DFT results

Hg2CdZnSeS3 (P1, no. 1) by r²SCAN+rVV10 => bulk elastic modulus 64 GPa
Na4CdP2 (P21/m, no. 11) by r²SCAN+rVV10 => volume per atom 22.1 Å³ per atom
CoAlO3 (R-3, no. 148) by r2SCAN => bulk elastic modulus 263 GPa
PbPtO2 (Imma, no. 74) by r2SCAN => net magnetization 0.00 μ_B/atom